DFT results

r2SCAN meta-GGA predicts that AgMnSe2 (P-3m1) has an average Bader volume of Ag of 18.6 Å^3, an average Bader volume of Mn of 11.4 Å^3 and an average Bader volume of Se of 25.6 Å^3.
r2SCAN meta-GGA gives CaGaGe (C2/m) an average Bader volume of Ca of 14.5 Å^3, an average Bader volume of Ga of 21.5 Å^3 and an average Bader volume of Ge of 28.7 Å^3.
r2SCAN meta-GGA gives KGd2CuS4 (Cmcm) an average Bader volume of K of 20.3 Å^3, an average Bader volume of Gd of 16.6 Å^3, an average Bader volume of Cu of 13.6 Å^3 and an average Bader volume of S of 29.8 Å^3.
r2SCAN meta-GGA predicts that Ag2F5 (P-1) has an average Bader volume of Ag of 14.6 Å^3 and an average Bader volume of F of 13.7 Å^3.
r2SCAN+U+rVV10 predicts that MoBr2Cl2 (C2/m) has an average Bader volume of Mo of 13.3 Å^3, an average Bader volume of Br of 31.0 Å^3 and an average Bader volume of Cl of 29.3 Å^3.
r2SCAN+rVV10 predicts that Er6IrI10 (P-1) has an average Bader volume of Er of 17.1 Å^3, an average Bader volume of Ir of 37.2 Å^3 and an average Bader volume of I of 46.6 Å^3.
r2SCAN meta-GGA predicts that LiSnS2 (R-3m) has an average Bader volume of Li of 3.8 Å^3, an average Bader volume of Sn of 17.4 Å^3 and an average Bader volume of S of 28.3 Å^3.
r2SCAN meta-GGA predicts that Sc4PdCu2Ag (R-3m) has an average Bader volume of Sc of 11.5 Å^3, an average Bader volume of Pd of 27.3 Å^3, an average Bader volume of Cu of 22.0 Å^3 and an average Bader volume of Ag of 26.2 Å^3.
r2SCAN meta-GGA gives Li6Au5Cd (Immm) an average Bader volume of Li of 3.2 Å^3, an average Bader volume of Au of 27.9 Å^3 and an average Bader volume of Cd of 22.9 Å^3.
r2SCAN meta-GGA gives La2Cu3SnGe4 (P-4m2) an average Bader volume of La of 22.3 Å^3, an average Bader volume of Cu of 15.3 Å^3, an average Bader volume of Sn of 22.6 Å^3 and an average Bader volume of Ge of 21.0 Å^3.
r2SCAN meta-GGA gives PdPtAgB (R3m) an average Bader volume of Pd of 15.9 Å^3, an average Bader volume of Pt of 17.6 Å^3, an average Bader volume of Ag of 18.0 Å^3 and an average Bader volume of B of 5.8 Å^3.
r2SCAN+rVV10 predicts that Fr2HfSe3 (Cmcm) has an average Bader volume of Fr of 44.4 Å^3, an average Bader volume of Hf of 14.8 Å^3 and an average Bader volume of Se of 41.0 Å^3.
r2SCAN+U gives PbCd2MnO6 (P21/c) an average Bader volume of Pb of 13.3 Å^3, an average Bader volume of Cd of 13.7 Å^3, an average Bader volume of Mn of 6.8 Å^3 and an average Bader volume of O of 11.7 Å^3.
r2SCAN+rVV10 predicts that Sr3SbP (P21/c) has an average Bader volume of Sr of 22.4 Å^3, an average Bader volume of Sb of 57.7 Å^3 and an average Bader volume of P of 45.1 Å^3.
r2SCAN+rVV10 predicts that In2As (P-3m1) has an average Bader volume of In of 23.8 Å^3 and an average Bader volume of As of 27.1 Å^3.
r2SCAN+rVV10 predicts that K2CrNp2S6 (C2/m) has an average Bader volume of K of 21.8 Å^3, an average Bader volume of Cr of 10.3 Å^3, an average Bader volume of Np of 19.8 Å^3 and an average Bader volume of S of 31.2 Å^3.
r2SCAN+U gives CuHfF6 (I4/mmm) an average Bader volume of Cu of 8.7 Å^3, an average Bader volume of Hf of 9.8 Å^3 and an average Bader volume of F of 16.1 Å^3.
r2SCAN+rVV10 gives C16H14 (P21) an average Bader volume of C of 11.2 Å^3 and an average Bader volume of H of 6.4 Å^3.
r2SCAN meta-GGA gives Y3GaAl3 (Imm2) an average Bader volume of Y of 18.4 Å^3, an average Bader volume of Ga of 29.4 Å^3 and an average Bader volume of Al of 25.3 Å^3.
r2SCAN+rVV10 gives PdPtBi6 (R-3) an average Bader volume of Pd of 21.8 Å^3, an average Bader volume of Pt of 24.2 Å^3 and an average Bader volume of Bi of 28.9 Å^3.
r2SCAN meta-GGA predicts that Nb2FeB2 (Cmmm) has an average Bader volume of Nb of 12.8 Å^3, an average Bader volume of Fe of 13.7 Å^3 and an average Bader volume of B of 9.2 Å^3.
r2SCAN+U predicts that KLiNp2Br8 (P-1) has an average Bader volume of K of 21.8 Å^3, an average Bader volume of Li of 4.4 Å^3, an average Bader volume of Np of 22.6 Å^3 and an average Bader volume of Br of 43.3 Å^3.
r2SCAN meta-GGA predicts that MnCuSb (F-43m) has an average Bader volume of Mn of 13.8 Å^3, an average Bader volume of Cu of 14.9 Å^3 and an average Bader volume of Sb of 27.6 Å^3.
r2SCAN meta-GGA gives RhAg3Zn4 (P4/mmm) an average Bader volume of Rh of 16.8 Å^3, an average Bader volume of Ag of 17.7 Å^3 and an average Bader volume of Zn of 12.4 Å^3.
r2SCAN meta-GGA predicts that Zr2FePt9 (P4/mmm) has an average Bader volume of Zr of 11.3 Å^3, an average Bader volume of Fe of 9.9 Å^3 and an average Bader volume of Pt of 17.4 Å^3.
r2SCAN meta-GGA predicts that AlCr5Se8 (F-43m) has an average Bader volume of Al of 6.9 Å^3, an average Bader volume of Cr of 11.9 Å^3 and an average Bader volume of Se of 28.9 Å^3.
r2SCAN meta-GGA predicts that Pd2CuZn5 (I4/mmm) has an average Bader volume of Pd of 16.9 Å^3, an average Bader volume of Cu of 13.3 Å^3 and an average Bader volume of Zn of 12.3 Å^3.
r2SCAN+rVV10 gives Tl2USe2S2 (Immm) an average Bader volume of Tl of 28.9 Å^3, an average Bader volume of U of 18.1 Å^3, an average Bader volume of Se of 32.4 Å^3 and an average Bader volume of S of 26.5 Å^3.
r2SCAN meta-GGA predicts that Au5ZnBi (P4/mmm) has an average Bader volume of Au of 20.3 Å^3, an average Bader volume of Zn of 11.4 Å^3 and an average Bader volume of Bi of 26.8 Å^3.
r2SCAN meta-GGA predicts that Fe3CoGa (Cm) has an average Bader volume of Fe of 11.6 Å^3, an average Bader volume of Co of 12.1 Å^3 and an average Bader volume of Ga of 12.9 Å^3.
r2SCAN meta-GGA gives Y2Ir2Ge (C2/c) an average Bader volume of Y of 15.2 Å^3, an average Bader volume of Ir of 25.2 Å^3 and an average Bader volume of Ge of 19.6 Å^3.
r2SCAN meta-GGA gives KSiBO4 (P31c) an average Bader volume of K of 17.4 Å^3, an average Bader volume of Si of 2.7 Å^3, an average Bader volume of B of 1.1 Å^3 and an average Bader volume of O of 14.9 Å^3.